DFT results

crystal  symmetry  method  result  expt.
MnFe3Pt5  Cm  DFT (r2SCAN)  density 15.37 g/cc; energy relative to the most stable decomposition products 98 meV atom⁻¹; atomization energy per atom 5.40 eV/atom; electronic density of states at the Fermi level N(E<sub>F</sub>) 0.46 per eV per atom  -
B2 FeCo  -  BEEF-vdW  density 8.11 g/cc; energy relative to the most stable decomposition products -10 meV atom⁻¹; electronic density of states at the Fermi level N(E<sub>F</sub>) 0.64 per eV per atom  density = 8.23 g/cm³ (wairauite, calculated from X-ray cell)
Mg<sub>5</sub>InSb<sub>4</sub>  P-3m1  DFT (r2SCAN)  density 4.44 g/cc; energy relative to the most stable decomposition products 70 meV atom⁻¹; atomization energy per atom 2.50 eV/atom; electronic density of states at the Fermi level N(E<sub>F</sub>) 0.22 per eV per atom  -
Sr3Cr2Ge3O12  Ia-3d  r2SCAN+rVV10  density 5.25 g/cc; energy relative to the most stable decomposition products -12 meV atom⁻¹; atomization energy per atom 5.55 eV/atom  -
Tl<sub>2</sub>Mg<sub>5</sub>Te<sub>8</sub>  I-4m2  r2SCAN+rVV10  density 4.94 g/cc; energy relative to the most stable decomposition products 76 meV atom⁻¹; atomization energy per atom 2.95 eV/atom  -
LuZnBe(PO4)F4  I-4m2  DFT (r2SCAN)  density 5.34 g/cc; energy relative to the most stable decomposition products 59 meV atom⁻¹; atomization energy per atom 5.43 eV/atom  -
RbB<sub>4</sub>CN<sub>3</sub>  P-62m  DFT (r2SCAN)  density 2.35 g/cc; energy relative to the most stable decomposition products -4 meV atom⁻¹; atomization energy per atom 6.27 eV/atom  -
Si<sub>2</sub>O(BO<sub>3</sub>)<sub>2</sub>  P321  DFT (r2SCAN)  density 1.86 g/cc; energy relative to the most stable decomposition products 33 meV atom⁻¹; atomization energy per atom 6.55 eV/atom  -
In<sub>2</sub>HfSe<sub>3</sub>  C2/m  r2SCAN+rVV10  density 6.76 g/cc; energy relative to the most stable decomposition products 95 meV atom⁻¹; atomization energy per atom 4.24 eV/atom  -
YInWO<sub>6</sub>  P2/c  DFT (r2SCAN)  density 7.31 g/cc; atomization energy per atom 6.20 eV/atom  -
Lu<sub>2</sub>Mn<sub>2</sub>O<sub>7</sub>  Fd-3m  r2SCAN+U  density 8.04 g/cc; energy relative to the most stable decomposition products -66 meV atom⁻¹  -
Hg<sub>2</sub>CdZnTe<sub>4</sub>  I-4  r2SCAN+rVV10  density 6.88 g/cc; energy relative to the most stable decomposition products 7 meV atom⁻¹; atomization energy per atom 2.15 eV/atom  -
Ba2AlHF6  Pnma  r2SCAN+rVV10  density 4.18 g/cc; atomization energy per atom 5.13 eV/atom  -
Os<sub>3</sub>As<sub>2</sub>S<sub>4</sub>  P2<sub>1</sub>/c  DFT (r2SCAN)  density 9.60 g/cc; energy relative to the most stable decomposition products 82 meV atom⁻¹; atomization energy per atom 5.03 eV/atom  -
SrMg<sub>5</sub>Zn<sub>12</sub>N<sub>12</sub>  P-31m  r2SCANh  density 5.69 g/cc; energy relative to the most stable decomposition products 65 meV atom⁻¹  -
Cs<sub>2</sub>Hf<sub>9</sub>N<sub>12</sub>  C2/m  DFT (r2SCAN)  density 9.88 g/cc; energy relative to the most stable decomposition products 37 meV atom⁻¹; atomization energy per atom 6.72 eV/atom; electronic density of states at the Fermi level N(E<sub>F</sub>) 0.17 per eV per atom  -
Nb<sub>6</sub>Ni<sub>8</sub>Sn<sub>9</sub>  F-43m  DFT (r2SCAN)  density 8.13 g/cc; energy relative to the most stable decomposition products 20 meV atom⁻¹; atomization energy per atom 4.83 eV/atom; electronic density of states at the Fermi level N(E<sub>F</sub>) 0.27 per eV per atom  -
AgMgAuHfO<sub>4</sub>  Pmma  DFT (r2SCAN)  density 8.79 g/cc; energy relative to the most stable decomposition products 33 meV atom⁻¹; atomization energy per atom 5.42 eV/atom  -
KTl<sub>7</sub>U<sub>2</sub>O<sub>10</sub>  P1  DFT (r2SCAN)  density 8.83 g/cc; atomization energy per atom 4.64 eV/atom  -
CuAg5  C2/m  DFT (r2SCAN)  density 10.19 g/cc; energy relative to the most stable decomposition products 61 meV atom⁻¹; atomization energy per atom 2.98 eV/atom; electronic density of states at the Fermi level N(E<sub>F</sub>) 0.26 per eV per atom  -
La4FeCo3Si4  P-42m  DFT (r2SCAN)  density 6.20 g/cc; energy relative to the most stable decomposition products 24 meV atom⁻¹; atomization energy per atom 5.04 eV/atom; electronic density of states at the Fermi level N(E<sub>F</sub>) 0.42 per eV per atom  -
Lu<sub>2</sub>HfO<sub>4</sub>Se  R-3m  DFT (r2SCAN)  density 9.90 g/cc; energy relative to the most stable decomposition products 55 meV atom⁻¹; atomization energy per atom 7.08 eV/atom  -
Sc<sub>2</sub>CO  R-3m  DFT (r2SCAN)  density 4.09 g/cc; atomization energy per atom 6.75 eV/atom; electronic density of states at the Fermi level N(E<sub>F</sub>) 0.022 per eV per atom  -
W<sub>8</sub>Se<sub>11</sub>S<sub>14</sub>  P-3  r2SCAN+rVV10  density 6.78 g/cc; energy relative to the most stable decomposition products 57 meV atom⁻¹; atomization energy per atom 4.82 eV/atom  -
Mn<sub>4</sub>Sb<sub>2</sub>O<sub>9</sub>  P3c1  r2SCAN+U  density 5.75 g/cc; energy relative to the most stable decomposition products 17 meV atom⁻¹  -
Ho2Ge2O7  P41212  DFT (r2SCAN)  density 6.87 g/cc; energy relative to the most stable decomposition products 12 meV atom⁻¹  -
La2Sb2O7Cl2  C2/m  DFT (r2SCAN)  density 5.93 g/cc; atomization energy per atom 5.12 eV/atom  -
ScAsSe  P4/nmm  DFT (r2SCAN)  density 5.62 g/cc; energy relative to the most stable decomposition products 64 meV atom⁻¹; atomization energy per atom 4.53 eV/atom; electronic density of states at the Fermi level N(E<sub>F</sub>) 0.14 per eV per atom  -
K<sub>2</sub>CaSi<sub>4</sub>O<sub>10</sub>  P-1  r2SCAN+rVV10  density 2.56 g/cc; energy relative to the most stable decomposition products 2 meV atom⁻¹; atomization energy per atom 6.04 eV/atom  -
Ru4Si3  Pnma  DFT (r2SCAN)  density 9.13 g/cc; energy relative to the most stable decomposition products 11 meV atom⁻¹; atomization energy per atom 6.15 eV/atom; electronic density of states at the Fermi level N(E<sub>F</sub>) 0.39 per eV per atom  -
Th5N6F2  R-3m  DFT (r2SCAN)  density 10.01 g/cc; energy relative to the most stable decomposition products 10 meV atom⁻¹; atomization energy per atom 7.04 eV/atom  -
Zr2TiN4  P2/m  DFT (r2SCAN)  density 5.46 g/cc; atomization energy per atom 6.49 eV/atom; electronic density of states at the Fermi level N(E<sub>F</sub>) 0.183 per eV per atom  -